## iron monosilicide (FeSi), (001) thin film, thickness ≈ 9 Å, Pd substituted for the outermost Fe
GGA-PBEsol results
remark: doubtful
mean distance to the closest neighbouring atom: 2.296 Å
vertical distance between the top and bottom atoms: 7.787 Å
nearest-neighbor distance between a substituted site and the rest of the film: 2.350 Å

## YCu (110) (Pm-3m, #221), t_film = 12.3 Å
GGA-PBE results
mean distance to the closest neighbouring atom: 2.911 Å
film thickness t from the outermost nuclear positions: 9.896 Å
shortest interatomic distance: 2.849 Å

## FeB-type TiSi (Pnma), (010) surface, 5.4 Å film
DFT-LDA results
mean distance to the closest neighbouring atom: 2.417 Å
film thickness t from the outermost nuclear positions: 3.830 Å
shortest interatomic distance: 2.350 Å

## Mn2SbBi (11-20) (P-6m2, #187), t_film = 6.3 Å
GGA-PBE results
mean distance to the closest neighbouring atom: 2.753 Å
film thickness t from the outermost nuclear positions: 4.426 Å
shortest interatomic distance: 2.697 Å

## Cs2PdC2 (P-3m1), (11-20) surface, 5.7 Å film
GGA-PBE results
mean distance to the closest neighbouring atom: 2.160 Å
film thickness t from the outermost nuclear positions: 3.691 Å
shortest interatomic distance: 1.273 Å

## Ga2BAsSb2 (100) (Imm2, #44), t_film = 4.0 Å
GGA-PBEsol results
mean distance to the closest neighbouring atom: 2.225 Å
film thickness t from the outermost nuclear positions: 2.735 Å
shortest interatomic distance: 1.980 Å

## breithauptite (nickel antimonide) (P63/mmc, #194), (11-20) surface, t_film = 3.9 Å
r²SCAN results
mean distance to the closest neighbouring atom: 2.479 Å
film thickness t from the outermost nuclear positions: 2.539 Å
shortest interatomic distance: 2.479 Å

## C40 VSi2 (P6422), (0001) surface, 8.4 Å film
GGA-PBEsol results
mean distance to the closest neighbouring atom: 2.465 Å
film thickness t from the outermost nuclear positions: 6.425 Å
shortest interatomic distance: 2.421 Å

## δ-AuSn (P63/mmc), (10-10) surface, 18.8 Å film
GGA-PBEsol results
mean distance to the closest neighbouring atom: 2.795 Å
film thickness t from the outermost nuclear positions: 17.18 Å
shortest interatomic distance: 2.747 Å

## cubic magnesium stannide (111), t_film = 15.7 Å
GGA-PBE results
mean distance to the closest neighbouring atom: 2.904 Å
film thickness t from the outermost nuclear positions: 13.18 Å
shortest interatomic distance: 2.842 Å

## Nb4TeS3Se4, sheet
DFT-LDA results
mean distance to the closest neighbouring atom: 2.506 Å
vertical distance between the top and bottom atoms: 3.648 Å
unit-cell parameter a: 6.728 Å
average distance between S and its 3 nearest neighbours: 2.433 Å
average distance between Te and its 3 nearest neighbours: 2.772 Å

## bcc iron (110) (Im-3m, #229), t_film = 3.9 Å
GGA-PBEsol results
mean distance to the closest neighbouring atom: 2.388 Å
film thickness t from the outermost nuclear positions: 1.940 Å
shortest interatomic distance: 2.388 Å

## AgCuF4 (001) (P21/c, #14), t_film = 8.6 Å
GGA-PBE results
mean distance to the closest neighbouring atom: 1.910 Å
film thickness t from the outermost nuclear positions: 7.455 Å
shortest interatomic distance: 1.843 Å

## In2PSb (11-20) (R3m, #160), t_film = 8.8 Å
GGA-PBEsol results
mean distance to the closest neighbouring atom: 2.600 Å
film thickness t from the outermost nuclear positions: 7.679 Å
shortest interatomic distance: 2.523 Å

## Ru2Ir (001) (C2/m, #12), t_film = 18.7 Å
GGA-PBE results
mean distance to the closest neighbouring atom: 2.630 Å
film thickness t from the outermost nuclear positions: 16.80 Å
shortest interatomic distance: 2.596 Å

## β-gallium(II) sulfide (P63/mmc, #194), 2D sheet, 4-layer slab
r2SCAN+D3(BJ) results
mean distance to the closest neighbouring atom: 2.326 Å
vertical distance between the top and bottom atoms: 27.93 Å
average layer-to-layer distance: 7.784 Å

## nickel(II) sulfide (NiS), (001) thin film, thickness ≈ 14 Å, O substituted for the outermost S
GGA-PBEsol results
mean distance to the closest neighbouring atom: 2.089 Å
vertical distance between the top and bottom atoms: 11.96 Å
nearest-neighbor distance between a substituted site and the rest of the film: 1.851 Å

## SnSiO4 (P21212), (010) surface, 4.9 Å film
r²SCAN results
mean distance to the closest neighbouring atom: 1.721 Å
film thickness t from the outermost nuclear positions: 4.412 Å
shortest interatomic distance: 1.591 Å

## TiVSi4 (010) (Amm2, #38), t_film = 5.2 Å
GGA-PBEsol results
mean distance to the closest neighbouring atom: 2.465 Å
film thickness t from the outermost nuclear positions: 3.804 Å
shortest interatomic distance: 2.391 Å

## rocksalt sodium chloride (110) (Fm-3m, #225), t_film = 18.1 Å
GGA-PBE results
mean distance to the closest neighbouring atom: 2.792 Å
film thickness t from the outermost nuclear positions: 16.14 Å
shortest interatomic distance: 2.712 Å

## chromium disilicide (CrSi2) (P6422, #181), (0001) surface, t_film = 10.5 Å
r²SCAN results
mean distance to the closest neighbouring atom: 2.396 Å
film thickness t from the outermost nuclear positions: 8.509 Å
shortest interatomic distance: 2.334 Å

## CaMg2I6 (C2/m, #12), 2D sheet, 2-layer slab
PBE+D3(BJ) results
mean distance to the closest neighbouring atom: 2.944 Å
vertical distance between the top and bottom atoms: 10.45 Å
average layer-to-layer distance: 6.893 Å

## PdNi (100) (C2/m, #12), t_film = 17.1 Å
GGA-PBEsol results
mean distance to the closest neighbouring atom: 2.505 Å
film thickness t from the outermost nuclear positions: 15.06 Å
shortest interatomic distance: 2.428 Å

## pyrite-type ZnSe2 (Pa-3), (110) surface, 8.8 Å film
GGA-PBEsol results
mean distance to the closest neighbouring atom: 2.429 Å
film thickness t from the outermost nuclear positions: 8.716 Å
shortest interatomic distance: 2.368 Å